formula; symmetry; system; theory; density of states at the Fermi level [states/eV per atom]
tantalum phosphide (TaP); No. 187; constrained to the MoP lattice; PBE; 0.147